trigonal C3Mo4N3Ta2 (No. 156) by r2SCAN+SOC -> mean density of states in a window of roughly ±0.4 eV centred on EF 0.367 states/eV per atom
LaC (I4/mmm) by DFT (LDA) -> volume per atom 19.2 Å³/atom
triclinic CdSSe2TeZn3 (No. 1) by DFT-PBEsol -> crystallographic density Dx 5.383 g/cm³, average nearest-neighbor distance 2.427 Å, lattice parameter along the a axis 5.789 Å, lattice parameter b 5.794 Å, cell length c 7.039 Å, average distance between Zn and its 4 nearest neighbours 2.466 Å
ScCd2BiO6 (R3), on the lattice of ScZn2BiO6 by DD-RSH-CAM -> calculated band-gap energy 4.47 eV